{"formula": "Ag₂As₂Sr", "sg": "I4/mmm", "xc": "r²SCAN+rVV10", "total magnetic moment per atom [μ_B/atom]": 0.00}